First-principles data

When a Mn_Zr center in monoclinic ZrO2 (charge 0, spin 3/2, about C1 symmetry, nucleus: O with 1 Mn at 2.03 Å and 3 Zr at 2.17 to 2.31 Å, 2.03 Å from the atom with the most spin) is calculated with PBEsol on HSE06 geometries, the isotropic hyperfine parameter a for ¹⁷O is -0.47 MHz, the anisotropic ¹⁷O hyperfine coupling constant b (A∥ = a + 2b) is 1.78 MHz, the eQV_zz/h at the ¹⁷O nucleus is -2.61 MHz and the spin density integrated over the atom's Voronoi cell is 0.006 electrons.
When interstitial H in amorphous In-Hf-O with an In/Hf atomic ratio of 5/1 (EF at CBM, ½H2 as reference state, 155-atom structure no. 4) is calculated with HISS (remark: a learned potential made the glass; not checked against measurements; includes a lasting rearrangement of the glass), the minimum formation energy across sites in the -1 charge state (O–H configuration with two electrons trapped nearby) is -0.97 eV.
When Zn on Ga's site next to interstitial F in wurtzite GaN in P63mc (charge -1, spin 1/2, about Cs symmetry, nucleus: N with 3 Ga at 1.89 to 1.94 Å, with the most spin) is calculated with r2SCAN on HSE06 geometries, the CQ(¹⁴N) is 3.82 MHz and the spin density integrated over the atom's Voronoi cell is 0.788 electrons.
We ran LAK on r2SCAN geometries on a Ga atom (bonded to 5 O; 3.87 Å from the defect) at interstitial H (charge -1; as H on metal; nearest metals Ga at 1.6 Å, In at 2.1 Å, Ga at 3.0 Å, Ga at 3.0 Å and Ga at 3.3 Å) in amorphous In-Ga oxide (In:Ga = 1:5) (remark: such values missed their lab check; a learned potential made the glass; usually not the lowest form at this charge) and found that its C_Q (e²qQ/h) of ⁷¹Ga is 13.6 MHz.
We ran HSE06 on r2SCAN+rVV10 geometries on antipolar orthorhombic Pbca Hf0.5Zr0.5O2 (+2% biaxial strain relative to the polar phase's (011) plane, lowest-energy orientation for this phase, one Hf16Zr16O64 SQS cell) (remark: not checked against measurements) and found that its computed Eg is 5.5 eV.
We ran HSE06 on Al on Mg's site next to Ti on Mg's site in MgO in Fm-3m (charge 0, spin 3/2, about C2v symmetry, nucleus: Ti with 6 O at 2.23 to 2.24 Å, part of the defect and with the most spin) (remark: transition-metal guests' couplings missed their lab check; much of the isotropic part may be the PAW potential's error; the orbital term is left out, and may be large) and found that its ⁴⁷Ti principal hyperfine coupling constant (smallest in magnitude) is 24.0 MHz, its ⁴⁷Ti hyperfine matrix eigenvalue with the second-largest absolute value is 26.6 MHz, its largest-magnitude principal value of the ⁴⁷Ti hyperfine tensor is 27.2 MHz and its core-polarization contribution to the ⁴⁷Ti isotropic hyperfine coupling is 39.3 MHz.
When an Ag_Zn center in ZnO (charge state -1, free-carrier scattering neglected, defect concentration 1 × 10²⁰ cm⁻³, T = 300 K, RTA) is calculated with HSE06 (partly with r2SCAN force constants) + T-matrix and Boltzmann transport (remark: the same calculation in r2SCAN missed its lab check on dopants that give free carriers; the defect's scattering is probably a little low), the frequency at which the cumulative κL reaches 50% of its total is 2.4 THz and the MFP below which phonons contribute 50% of the lattice thermal conductivity is 51 nm.
When Nb/Rh(100), single adatom at a close-packed step is calculated with transition-state theory on RPBE with PBEsol's prefactor (remark: the same calculation in r2SCAN+rVV10 missed its lab check on barriers), the rate constant k(25 °C) per path for descent of the step by hopping is 2.3e-16 s⁻¹, the rate constant k(100 °C) per path for descent of the step by hopping is 9.8e-11 s⁻¹, the rate constant k(250 °C) per path for descent of the step by hopping is 0.00025 s⁻¹ and the rate constant k(400 °C) per path for descent of the step by hopping is 0.89 s⁻¹.